Computed values

C40 niobium disilicide, (11-20)-oriented surface, 8.7 Å thick
functional: DFT (PBEsol)
density of states N(E) averaged over approximately EF ± 0.2 eV: 0.349 states/eV per atom

face-centered cubic gold, tungsten on a lattice site, substitution level 1/27
functional: vdW-DF-cx
remark: doubtful: it includes the strain energy of another functional's geometry
ΔE_sub: 2.4 eV

Mg2Sc3Cu (space group P4/mmm, No. 123), (110)-oriented surface, 9.2 Å thick
functional: r2SCAN meta-GGA
workfunction: 3.5 eV

CrAl4 (space group I4/m, No. 87), (110)-oriented surface, 9.1 Å thick
functional: DFT-LDA
workfunction: 4.2 eV

Ga5Al2As7 (space group Imm2, No. 44), zinc replacing gallium (site 3 of 3), substitution level 1/10
functional: DFT-LDA
remark: doubtful: it includes the strain energy of another functional's geometry
ΔE_sub: 1.0 eV

Zn3GeSb4 (space group I-42m, No. 121)
functional: HSE06 hybrid DFT
density of states N(E) averaged over approximately EF ± 0.4 eV: 0.416 states/eV per atom

Ru2CoAl3 (space group P4/mmm, No. 123), neutral ruthenium vacancy defect, 24 atoms per supercell
functional: DFT (PBEsol)
density of states N(E) averaged over approximately EF ± 0.4 eV: 0.642 states/eV per atom

BaSrCa2Sb2O (space group I4mm), As substituting for O, 1 in 5
functional: HSE06 hybrid DFT
calculated max. energy gap near EF: 1.027 eV
calculated energy of the lowest unoccupied state relative to the highest occupied state: 0.000 eV